Computed values

* HgZnS2 (mercury zinc sulfide) (space group Pmn2_1): r2SCAN (remark: doubtful) directional harmonic mean hole mass ⟨1/mh*⟩⁻¹ 0.310 m_e
* MgBeZnTe3 (magnesium beryllium zinc telluride) (space group P3m1): MS0 directional harmonic mean hole mass ⟨1/mh*⟩⁻¹ 0.298 m_e
* CsRbK2Pd2Te4 (space group C2): PBEsol directional harmonic mean hole mass ⟨1/mh*⟩⁻¹ 0.498 m_e
* SrCoO6At (space group P312): OFR2 directional harmonic mean hole mass ⟨1/mh*⟩⁻¹ 3.912 m_e